Computed values

In the lab, MnSi (phase not stated) shows a saturation moment per atom of 0.2 μB (spontaneous moment). According to r²SCAN, MnSi (P63/mmc) (started as wurtzite) has a total magnetic moment per atom of 1.4 Bohr magnetons per atom.
In the lab, Ni2MnSn (Fm-3m) shows a saturation moment per atom of 0.995 μB (L2_1 Heusler). At the GGA-PBEsol level, full-Heusler Ni2MnSn shows a total magnetic moment per atom of 1.0 Bohr magnetons per atom.
According to vdW-DF-cx, RuFe (Pm-3m) has a total magnetic moment per atom of 1.5 Bohr magnetons per atom.
According to GGA-PBE, VSi5C6 (P3m1) has a total magnetic moment per atom of 0.1 Bohr magnetons per atom.